DFT results

We ran r2SCAN on ScMn11B (P1) and found that its V/N is 14 Å³/atom.

When EuFe2AsN (Cmcm) is calculated with r2SCAN, the V/N is 15 Å³/atom.

We ran r2SCAN+rVV10 on NH4InCl4 (I41/a) and found that its V/N is 18 Å³/atom.

When CaZn5 (Cmcm) is calculated with r2SCAN, the V/N is 18 Å³/atom.